Simulation summary

## Pb₂BiTaO₆ (Amm2)
DFT (PBE) results
a-axis lattice constant: 8.110 Å
lattice constant b: 6.394 Å
lattice parameter c: 6.906 Å
volumetric mass density: 8.350 g/cm³
average nearest-neighbor distance: 2.079 Å

## PdC₆ (P6/mmm)
r2SCAN+rVV10 results
formation energy per atom: 0.28 eV per atom

## Ba₂LaNbO₆ (C2/m), (010) in-plane biaxial strain of -1.6%
mBJ results
theoretical bandgap energy: 4.06 eV

## PbHfO₂S (P4/mmm), at p = 3 GPa
DFT (PBE) results
bulk elastic modulus: 131 GPa

## HfVSi2 (Cmmm), on the lattice of TiVSi2
DFT (PBEsol) results
theoretical bandgap energy: 0.00 eV

## Cu5NiSn2 (Pm), -0.8% uniaxial strain along [001]
LAK results
theoretical bandgap energy: 0.00 eV

## Cu₂CoNi (I4̄m2)
DFT (PBEsol) results
intraband plasma energy for polarisation parallel to the c axis: 5.769 eV
directionally averaged resistivity–mean free path product: 7.331 10⁻¹⁶ Ω m²
bulk resistivity × MFP, basal plane: 7.147 10⁻¹⁶ Ω m²
(ρλ)_c: 7.729 10⁻¹⁶ Ω m²

## L10 NiCu (P4/mmm), +1% uniaxial strain along [110], other dimensions held
MEAM (force field) results
strain energy per atom: 0.751 meV/atom
stress along the uniaxial loading direction (positive for tension): 2.103 GPa

## MgGeFe4O8 (F-43m), no spin
HSE06 hybrid DFT results
theoretical bandgap energy: 0.00 eV

## Si₂GeSn (Pmm2), shear strain of +3% between the [100] and [001] directions
DFT (PBEsol) results
remark: without LO-TO splitting
top zone-centre optical mode: 448 1/cm

## SnGeSb₄Te₈ (R3̄m), +1.6% axial strain in the [112̄0] direction
rVV10 results
cell volume per atom: 33.5 A^3/atom

## Li₄Au₂SiSn (R3m)
r2SCAN meta-GGA results
DOS within ~0.2 eV of EF: 0.240 states/eV per atom

## Ho₅Eu₃MnGa₃ (P6₃mc)
PBE+U results
cell volume per atom: 27.5 A^3/atom

## Ti₃MoAl₈ (Imm2)
PET-OMat-S (machine-learned potential) results
minimum optical phonon frequency ω_min at the Γ point (imaginary modes negative): 101.9 1/cm

## Heusler AuCuZn2 (Fm-3m)
revPBE results
minimum optical phonon frequency ω_min at the Γ point (imaginary modes negative): 113.8 1/cm

## SnGeSe2 (R-3m), +2.4% biaxial strain in the (0001) plane
DFT-LDA results
cell volume per atom: 23.9 A^3/atom